First-principles data

SrCuLaSe₃ in P2₁/m by PET-OMAD-S+D3(BJ) (machine-learned potential) (remark: without LO-TO splitting) => top optical phonon 196 cm⁻¹
Li₂BaCaSb₂ in P3̄m1 by DFT-r2SCAN (remark: without LO-TO splitting) => top optical phonon 360 cm⁻¹
CoInSi in P2₁/m by MACE-MPA-0 (machine-learned potential) (remark: without LO-TO splitting) => top optical phonon 329 cm⁻¹
Ba2SrAu in Amm2 by MACE-MPA-0 (machine-learned potential) (remark: without LO-TO splitting) => top optical phonon 89 cm⁻¹
Ti2ZnN in R-3m by DFT-PBEsol (remark: without LO-TO splitting) => top optical phonon 626 cm⁻¹
CaYIrRh₃ in R3m, +1.2% shear strain between [0001] and [1-100] by DFT-PBEsol (remark: without LO-TO splitting) => top optical phonon 265 cm⁻¹
CaZr2TeO8 in Cmmm, -1.5% biaxial strain in the (001) plane by HSEsol (remark: without LO-TO splitting) => top optical phonon 858 cm⁻¹
Ag₃VS₃Se in R3m by MACE-MPA-0 (machine-learned potential) (remark: without LO-TO splitting) => top optical phonon 402 cm⁻¹